DFT results

| formula | system | theory | remark | Si-Cl distance at the transition state (a bond that the reaction forms) [Å] | Si-H distance at the transition state (a bond that the reaction forms) [Å] | scissile Cl–H bond length in the transition structure [Å] | scissile Si–Si bond length in the transition-state geometry [Å] | lower limit of the transition-state imaginary vibrational frequency [1/cm] |
|---|---|---|---|---|---|---|---|---|
| Si(100)-(2×1), with one I on each dimer atom | etch step (*Si)2(*SiI)SiI + HCl(g) → (*Si)2SiICl + *SiHI (HCl breaking the Si-Si dimer bond), 1.18 nm² cell | r2SCAN+rVV10 | includes the strain of a crowded layer | 3.04 | 1.78 | 1.80 | 2.84 | 690 |